Calculated properties

[a mean-field microkinetic model on r²SCAN+rVV10//rev-vdW-DF2 (worse than guessing on published processes)] thermal ALD of NiAl on Al/Ni-terminated NiAl(110) from Ni(iPr-amd)2, then AlI3, then H2, doses: 10 Pa for 2 s then 100 Pa for 10 s then 100 Pa for 10 s, with 5 s purges, iPr-amd: N,N'-diisopropylacetamidinate (remark: this model missed its lab check; the precursor already loosens a ligand as it lands; the model has no sink for the precursor's carbon, so any that stays limits growth; no growth of NiAl, with solid AlN favoured; that may be false, as this functional puts deposition too far uphill): net Al deposition per ALD cycle at 100 °C = 0.00 atoms/nm², net Ni deposition per ALD cycle at 100 °C = 0.00 atoms/nm², net Al deposition per ALD cycle at 200 °C = 0.00 atoms/nm², net Ni deposition per ALD cycle at 200 °C = 0.058 atoms/nm²
[a mean-field microkinetic model on optB88-vdW//rev-vdW-DF2 (worse than guessing on published processes)] thermal ALD cycle Ni(CO)4 → purge → AlI3 → purge → H2 → purge for Ni2Al3 on the Al-terminated (10-11) surface of Ni2Al3, doses: 10 Pa for 2 s then 100 Pa for 10 s then 100 Pa for 10 s, with 5 s purges (remark: this model missed its lab check; growth from the precursor alone may be false; the model has no sink for the precursor's carbon, so any that stays limits growth; unlimited, CVD-like growth from an endless supply of gas, off the film's composition, with solid C favoured; not yet steady): net Al deposition per ALD cycle at 200 °C = 0.00 atoms/nm², net Ni deposition per ALD cycle at 200 °C = 82 atoms/nm², net Al deposition per ALD cycle at 400 °C = 0.045 atoms/nm², net Ni deposition per ALD cycle at 400 °C = 4500 atoms/nm²
[a mean-field microkinetic model on RPBE//rev-vdW-DF2 (worse than guessing on published processes)] thermal ALD cycle Ti(CH3)Cl3 → purge → AlCl3 → purge → H2 → purge for Al3Ti on the Al-terminated (110) surface of Al3Ti, doses: 10 Pa for 2 s then 100 Pa for 10 s then 100 Pa for 10 s, with 5 s purges (remark: this model missed its lab check; growth from the precursor alone may be false; the model has no sink for the precursor's carbon, so any that stays limits growth; saturation is unsure, as dense layers rebuild the surface; self-limited growth, with solid TiC favoured; the amount may depend on the film's assumed reach; the precursor alone deposits more if its residues can form a compound): net Al deposition per ALD cycle at 200 °C = 0.50 atoms/nm², net Ti deposition per ALD cycle at 200 °C = 0.23 atoms/nm²
[a mean-field microkinetic model on r²SCAN+rVV10//rev-vdW-DF2 (worse than guessing on published processes)] ZrCl4 → Al(CH3)2Cl → H2 thermal ALD cycle for ZrAl3 on Al-terminated D0₂₃-ZrAl3(110), doses: 10 Pa for 2 s then 100 Pa for 10 s then 100 Pa for 10 s, with 5 s purges (remark: this model missed its lab check; saturation is unsure, as dense layers rebuild the surface; growth, with solid C favoured; the co-reactant alone keeps depositing its own metal): net Al deposition per ALD cycle at 300 °C = 0.99 atoms/nm², net Zr deposition per ALD cycle at 300 °C = 0.33 atoms/nm²
[a mean-field microkinetic model on RPBE//rev-vdW-DF2 (worse than guessing on published processes)] thermal ALD of CuAl2 on Al-terminated θ-CuAl2(001) from Cu(acac)2, then Al(CH3)3, then H2, doses: 10 Pa for 2 s then 100 Pa for 10 s then 100 Pa for 10 s, with 5 s purges, acac: acetylacetonate (remark: this model missed its lab check; the precursor already loosens a ligand as it lands; the model has no sink for the precursor's carbon, so any that stays limits growth; saturation is unsure, as dense layers rebuild the surface; no growth of CuAl2, with solid Al2O3 favoured; that may be false, as this functional puts deposition too far uphill; the co-reactant alone keeps depositing its own metal; not yet steady): net Al deposition per ALD cycle at 400 °C = 0.020 atoms/nm²
[a mean-field microkinetic model on RPBE//rev-vdW-DF2 (worse than guessing on published processes)] thermal ALD of CuAl on Al/Cu-terminated η2-CuAl(001) (axes b < c < a) from [CuI]3, then Al(CH3)3, then H2, doses: 10 Pa for 2 s then 100 Pa for 10 s then 100 Pa for 10 s, with 5 s purges (remark: this model missed its lab check; growth may be false or begin too cold, as the functionals may put it too far downhill; growth from the precursor alone may be false; saturation is unsure, as dense layers rebuild the surface; self-limited growth, off the film's composition; the amount may depend on the film's assumed reach): net Al deposition per ALD cycle at 300 °C = 8.1 atoms/nm², net Cu deposition per ALD cycle at 300 °C = 18 atoms/nm²